DFT results

According to r²SCAN+rVV10, a Cl atom (in Cl3Ti; bonded to Ti; one of 3 alike) of the adsorbed product of the step TiCl4 → TiCl3* + Cl* on bare (111)-oriented silver surface (coverage 0.87 per nm²) (remark: the product may have lower forms) has a bond length Cl-Ti of 2.21 Å and a height above the adsorbate-free surface's top heavy atom of 3.0 Å.